DFT results

At the r2SCAN shifted to the HSE06 gap level, Ba4Mg(CN2)4F2 (P2_1/c) shows a principal index of refraction at λ = 589 nm with vibration direction 17° from c of 1.87, a refractive index at 589 nm for light polarized along b of 1.94 and a refractive index at 589 nm in a direction 36° from the a axis of 2.00.
According to r2SCAN+rVV10, C12H12Cl4N2Pt (P-1) has a DOS effective mass md* of the conduction band of 4.4 m0, an effective conduction band density of states (300 K) of 2.3e+20 cm^-3, an energy difference between the first and second conduction bands of 1.32 eV, an effective mass of a hole (m*h) of 21 m0, a hole DOS effective mass of 22 m0 and a NV (300 K) of 2.6e+21 cm^-3.
According to r2SCAN meta-GGA, Ti6BP2 (P-62m) has a mean Bader atomic volume of titanium of 11.2 Å³, a mean Bader atomic volume of boron of 15.6 Å³ and a mean Bader atomic volume of phosphorus of 21.3 Å³.
According to r2SCAN meta-GGA, CoCr2Se3S (Cm) has a closest Cr–S contact distance of 2.37 Å, a closest Co–S contact distance of 2.39 Å and a closest Cr–Se contact distance of 2.49 Å.
According to r2SCAN meta-GGA, Pd3CuSb (P2_1/m) has a mean Bader charge on palladium atoms of -0.25 e, a mean Bader charge on copper atoms of 0.18 e and a mean Bader charge on antimony atoms of 0.57 e.
According to r2SCAN+rVV10, C20H15N3O (P-1) has a me* of 3.90 m0.
According to r2SCAN+rVV10, FrGdTe4 (P4/nbm) has a volume of 37.9 Å3/atom.
According to r2SCAN meta-GGA, Y8C3OS4 (R-3m) has a CIE 1976 lightness of 59, an a* of -3, a CIE 1976 b* coordinate of 1 and a metric chroma C*ab of 3.
At the r2SCAN meta-GGA level, Ag3CuSb3Se8 (R-3m) shows a volume of 23.6 Å3/atom.
According to r2SCAN meta-GGA, Fe3Rh (Immm) has a volume of 12.6 Å3/atom.
At the r2SCAN meta-GGA level, Y4Ta2Sn3C3 (C2/c) shows a volume of 19.5 Å3/atom.
At the r2SCAN+rVV10 level, C6H11O5N (P1) shows a mean Bader charge on carbon atoms of 0.65 e, a mean Bader charge on hydrogen atoms of 0.31 e, a mean Bader charge on oxygen atoms of -1.23 e and a mean Bader charge on nitrogen atoms of -1.12 e.